DFT results

According to GGA-PBE, CsCl-type rhodium aluminide(110) (10.6 Å film) has a D(E) averaged from about 0.2 eV below to about 0.2 eV above E_F of 0.376 states/eV per atom.
According to AM05, a neutral native Li interstitial (Li_i) in RhLi4H4 in I4/m, #87 (36-atom cell, from the pure elements) (remark: doubtful: it includes the strain energy of another functional's geometry) has an E_form of 1.63 eV.
At the GGA-PBEsol level, a sheet of tungsten disulfide (WS2) shows a CBM depth below vacuum of 3.76 eV.
According to PBE+D3(BJ), NbWS2Te2 in Pm has a ρ of 7.774 g cm⁻³, a mean nearest-neighbour distance of 2.527 Å, an average nearest-neighbor distance around W (CN = 6) of 2.579 Å and an average nearest-neighbor distance around Nb (CN = 6) of 2.617 Å.